DFT results

[r2SCAN ΔSCF on r2SCAN+rVV10 geometries] F/a-HfO2 at 6.7 F atoms nm⁻², F atom (bonded to 2 Hf of the surface) of reacted ClF3 (split into ClF2 (on Hf) and F (on Hf)), coverage 0.84 per nm² (remark: its lab check passed, but had no case like this; one small patch, and a learned potential made the glass; the surface is metastable, as it has a lower form; other products may be lower): EB(F 1s) (adsorbate-free surface E_vac = 0, calibrated to one experimental line) = 689.99 eV